| Crystal | Space group | System | Method | Na-Cl bond length (most elongated bond of this type) under a shear strain of 0% [Å] | Na-Cl bond length (most elongated bond of this type) under a shear strain of 1.4% [Å] | Na-Cl bond length (most elongated bond of this type) under a shear strain of 3.5% [Å] | Na-Cl bond length (most elongated bond of this type) under a shear strain of 7% [Å] | Na-Cl bond length (most elongated bond of this type) under a shear strain of 10.5% [Å] | Na-Cl bond length (most elongated bond of this type) under a shear strain of 14% [Å] |
|---|---|---|---|---|---|---|---|---|---|
| ClNa | Fm-3m, cubic | under (111)[11-2] shear, all other stress components relaxed | DFT (r2SCAN) | 2.799 | 2.807 | 2.820 | 2.843 | 2.869 | 2.898 |